When a neutral Mg self-interstitial in cubic intermetallic MgInBi [F-43m] (24-atom supercell, referenced to the pure elements) is calculated with SCAN (remark: doubtful: it includes the strain energy of another functional's geometry), the formation energy E_f is 0.06 eV.
We ran DFT-r2SCAN on a neutral Zr monovacancy in cubic zirconium cobalt germanide (Zr4Co7Ge6) [Im-3m] (34-atom supercell, referenced to the pure elements) and found that its formation energy E_f is 3.59 eV.
When a neutral Sn monovacancy (site 3 of 4) in monoclinic intermetallic Sr3Cu2Sn7 [P2/m] (24-atom supercell, referenced to the pure elements) is calculated with r2SCAN+D3(BJ)-ATM+SOC (remark: doubtful: it includes the strain energy of another functional's geometry), the formation energy E_f is 0.85 eV.
We ran PET-MAD-S 1.6 (machine-learned potential) on a neutral Ge monovacancy (next to 5 Ge and 5 Mo) in monoclinic ordered MoSi0.5Ge1.5 [Cm] (36-atom supercell, referenced to the pure elements) and found that its formation energy E_f is 1.14 eV.
When a neutral Mn vacancy in Mn2AlSi [P4/mmm] (32-atom cell, from the pure elements) is calculated with PET-OMat-S (machine-learned potential), the formation energy E_f is 1.25 eV.
When a neutral interstitial O atom in rock-salt lead polonide (32-site supercell, μ_Po at the Po-rich limit) is calculated with r2SCAN+rVV10, the formation energy E_f is -0.06 eV.
When a neutral H interstitial in TiGeO4 [Cm] (36-atom cell, from the pure elements) is calculated with DFT-r2SCAN, the formation energy E_f is 0.26 eV.
We ran DFT-PBEsol on a neutral vanadium antisite on the W site (site 3 of 3) in trigonal V2W3CN4 [P3m1] (40-atom supercell, referenced to the pure elements) and found that its formation energy E_f is -2.57 eV.
When a neutral H interstitial in Zr6RuSn2 [P-62m] (27-atom cell, from the pure elements) is calculated with DFT-PBEsol, the formation energy E_f is -0.82 eV.
When a neutral Te-on-Sb antisite in La6Sb2AsTe3 [P-1] (36-atom cell, from the pure elements) is calculated with DFT-HSE06 (remark: doubtful: it includes the strain energy of another functional's geometry), the formation energy E_f is -0.50 eV.
We ran DFT-HSE06 on a neutral Mo-on-V antisite in VMo3Ga2C2 [P3m1] (32-atom cell, from the pure elements) (remark: doubtful: it includes the strain energy of another functional's geometry) and found that its formation energy E_f is 0.94 eV.
We ran DFT-r2SCAN on a neutral Ni monovacancy (site 2 of 2) in rhombohedral magnesium nickel iridium oxide (MgNi2IrO6) [R3] (40-atom supercell, referenced to the pure elements) (remark: doubtful) and found that its formation energy E_f is 3.72 eV.
We ran r2SCAN+SOC on a neutral interstitial N atom in tetragonal barium magnesium gold silicide (Ba2MgAu4Si3) [P-4m2] (40-atom supercell, referenced to the pure elements) (remark: doubtful: it includes the strain energy of another functional's geometry) and found that its formation energy E_f is -0.06 eV.
We ran DFT-HSE06 on a neutral Ni monovacancy in cubic intermetallic NiGaSn [F-43m] (24-atom supercell, referenced to the pure elements) (remark: doubtful: it includes the strain energy of another functional's geometry) and found that its formation energy E_f is 1.33 eV.
We ran PET-OMAD-S (machine-learned potential) on a neutral Al vacancy in Zr2AlC [R-3m] (28-atom cell, from the pure elements) and found that its formation energy E_f is 1.97 eV.
When a neutral In self-interstitial in hexagonal indium aluminum arsenide (In2AlAs3) [P63mc] (36-atom supercell, referenced to the pure elements) is calculated with r2SCAN+D3(BJ) (remark: doubtful), the formation energy E_f is 2.97 eV.
When a neutral Zn monovacancy (site 5 of 5) in orthorhombic ordered Cd0.375Zn0.625Se [Pmm2] (32-atom supercell, referenced to the pure elements) is calculated with SevenNet-l3i5 (machine-learned potential), the formation energy E_f is 3.14 eV.
We ran DFT-HSE06 on a neutral Hf monovacancy in monoclinic intermetallic HfPt7 [C2/m] (32-site supercell, μ_Pt at the Pt-rich limit) (remark: doubtful: it includes the strain energy of another functional's geometry) and found that its formation energy E_f is 0.50 eV.
We ran PET-OMat-S (machine-learned potential) on a neutral vanadium antisite on the Ta site (site 1 of 2) in tetragonal vanadium tantalum niobium carbide (VTa2NbC4) [I-4m2] (32-atom supercell, referenced to the pure elements) and found that its formation energy E_f is 0.45 eV.
When a neutral Ca self-interstitial in tetragonal intermetallic Ba5Ca [P4/mmm] (24-site supercell, μ_Ca at the Ca-rich limit) is calculated with DFT-PBEsol, the formation energy E_f is 1.45 eV.
When a neutral Rb self-interstitial in cubic rubidium lithium cadmium fluoride (Rb2LiCdF6) [Fm-3m] (40-atom supercell, referenced to the pure elements) is calculated with DFT-PBEsol, the formation energy E_f is -1.60 eV.
We ran DFT-PBEsol on a neutral S monovacancy (site 2 of 2) in rhombohedral ordered PbS0.75Se0.25 [R-3m] (32-atom supercell, referenced to the pure elements) and found that its formation energy E_f is 2.17 eV.
We ran DFT-PBEsol on a neutral In-on-Hf antisite (next to 2 Hf, 2 In and 10 Zn) in Hf2Zn3In [Fmmm] (36-atom cell, from the pure elements) and found that its formation energy E_f is 1.14 eV.
We ran DFT-r2SCAN on a neutral Ag self-interstitial in orthorhombic intermetallic Au3Ag [Cmmm] (32-site supercell, μ_Au at the Au-rich limit) and found that its formation energy E_f is 3.62 eV.